Computed values

| Compound | Space group | Case | Functional | Remark | Result |
|---|---|---|---|---|---|
| monoclinic In₅BP₆ | C2/m | at 10 gigapascals | PBEsol | - | cell parameter a 18.77 Å; b 3.640 Å; c-axis lattice parameter 6.423 Å; density 6.198 g/cm3; mean nearest-neighbour distance 2.380 Å; minimum distance from In to its nearest neighbors 2.550 Å |
| trigonal Pt₂Al₃ | P3̄m1 | +1.2% strain applied along the [0001] axis | PBEsol | - | N(E) within ~0.2 eV of EF 0.171 states/eV per atom; strain energy 1.768 meV/atom; stress along the uniaxial loading direction (positive for tension) 2.979 GPa |
| tetragonal Ca₃Fe₂O₅Br₂ | I4/mmm | - | rev-vdW-DF2 | - | N(E) within ~0.4 eV of EF 0.448 states/eV per atom; spin polarization around the Fermi energy -42.38 %; largest on-site spin moment 2.745 Bohr magnetons |
| monoclinic Cu₂MgSnS₃Se | Cc | - | r²SCAN | doubtful: the average over energy may be far from the value at the Fermi level itself, and can even change the other way | N(E) within ~0.4 eV of EF 0.248 states/eV per atom |
| CsInS2 | R-3m | - | WC | doubtful | harmonic mean of the directional hole effective masses 0.701 m0 |
| orthorhombic GeAsSe | Pnna | biaxial ε∥ = +1.5%, (001) plane | rev-vdW-DF2 | - | conduction-band effective mass 0.29 m0 |
| triclinic TaV₃Co₄Ge₄ | P1̄ | - | MACE-MPA-0 (machine-learned potential) | - | Voigt–Reuss–Hill shear modulus 70.89 GPa; Hill-averaged Young's modulus 190.1 GPa; maximum phonon frequency at Γ (simulation cell) 305.3 1/cm; total-energy difference E − E(ordered Pm) -2.407 meV/atom; Hill-averaged Poisson ratio 0.341; polycrystalline longitudinal sound velocity 5.720 km/s |
| trigonal MnFe₂Co₄Pt₂ | P3m1 | biaxial ε∥ = +2%, (0001) plane | rev-vdW-DF2 | - | N(E) within ~0.2 eV of EF 1.212 states/eV per atom; spin polarization around the Fermi energy -35.82 %; largest on-site spin moment 2.719 Bohr magnetons |
| monoclinic BaPd₂S₄ | P2₁/m | - | N12-SX | - | calculated minimum vertical band gap 2.279 eV |
| Cu4Ag2Al9 | C2/m | -0.75% uniaxial strain along [010] | PBEsol | - | N(E) within ~0.4 eV of EF 0.323 states/eV per atom; strain energy 0.406 meV/atom; stress along the uniaxial loading direction (positive for tension) -0.956 GPa |
| tetragonal AgZn₂GaTe₄ | I4̄2m | - | SevenNet-0 (machine-learned potential) | - | elastic stiffness coefficient c44 17.07 GPa; Hill-averaged Poisson ratio 0.354; polycrystalline longitudinal sound velocity 3.184 km/s; polycrystalline shear wave velocity 1.513 km/s; elastic Debye temperature θD 162.0 K |
| tetragonal BaMg₂LaMn | P4/mmm | - | PBEsol | - | calculated electronic band gap 0.0 eV |
| hexagonal HfCuGa | P6̄2m | - | r²SCAN+SOC | - | formation energy -0.4 eV atom⁻¹ |
| orthorhombic Ca₄PbBi₂O₂ | Pmm2 | - | HSE06 | - | calculated minimum vertical band gap 1.501 eV |
| monoclinic Mg₂Mn₂S₃Se | C2/m | - | SevenNet-0 (machine-learned potential) | - | Voigt–Reuss–Hill shear modulus 28.25 GPa; Hill-averaged Young's modulus 74.20 GPa; Hill-averaged Poisson ratio 0.313; polycrystalline longitudinal sound velocity 5.222 km/s; polycrystalline shear wave velocity 2.723 km/s; elastic Debye temperature θD 345.0 K |
| Sn4SeS3 | Pm | -3.6% biaxial strain in the (010) plane | N12 | - | atomic volume 23 Å³/atom |
| orthorhombic CdSnSeTe | Amm2 | - | LDA (VWN) | - | N(E) within ~0.2 eV of EF 0.361 states/eV per atom; avg. Fermi velocity vF 6.461 10⁵ m/s |
| orthorhombic CoPd₅ | Cmmm | up-up-down spin configuration | PBEsol | - | mean nearest-neighbour distance 2.668 Å |
| C2H3N | P21/c | - | DD-r²SCANH | - | calculated electronic band gap 10.9 eV |
| orthorhombic CsRbAu₂SSe | Amm2 | - | HSE06 | - | conduction-band effective mass 0.33 m0 |
| PbGeSi | P-3m1 | +1.2% biaxial strain in the (0001) plane | HSE06 | doubtful | strain energy 1.358 meV/atom |
| tetragonal Co₂Pt₃Ni₂ | I4mm | uniaxially strained by +2.4% along [110], zero transverse strain | HSE06 | doubtful: the cell isn't fully relaxed | N(E) within ~0.2 eV of EF 0.380 states/eV per atom; spin polarization around the Fermi energy -35.05 %; largest on-site spin moment 2.482 Bohr magnetons; strain energy -2.845 meV/atom; stress along the uniaxial loading direction (positive for tension) 4.159 GPa |
| cubic Sr₂ZrHfO₆ | Fm3̄m | using the Sr₂ZrTiO₆ cell parameters | PBEsol | - | conduction-band effective mass 0.45 m0 |
| AlGa3Sn4S4 | Pm | at 3 GPa | rVV10 | doubtful: the cells may differ in a second way, such as a distortion that only some of them made, so their differences needn't come from the stated change | atomic volume 23 Å³/atom |